Simulation summary

| Compound | Symmetry | Functional | Remark | Result |
|---|---|---|---|---|
| orthorhombic KLu2F7 | Cmmm, No. 65 | PBEsol | - | average high-frequency dielectric constant 2.218; directionally averaged long-wavelength refractive index 1.489 |
| Sr9P5N | Cm | PBEsol | doubtful | average high-frequency dielectric constant 7.238; directionally averaged long-wavelength refractive index 2.690 |
| KCdSbI5Br | P1 | SG4 | - | average high-frequency dielectric constant 4.757; directionally averaged long-wavelength refractive index 2.181 |
| cubic Ba2MgMoO6 | Fm-3m, No. 225 | r2SCAN+D3(BJ) | - | average high-frequency dielectric constant 4.542; directionally averaged long-wavelength refractive index 2.131; optical birefringence (extraordinary minus ordinary) 0.000 |